Q: What does DFT-PBEsol give for amorphous VSi2 (melt-quenched) (remark: not fully relaxed; a learned potential made the glass)?
A: The typical distance from each V atom to its closest V neighbor is 2.73 Å, the typical V–Si distance (closest Si to each V) is 2.41 Å and the typical distance from each Si atom to its closest Si neighbor is 2.41 Å.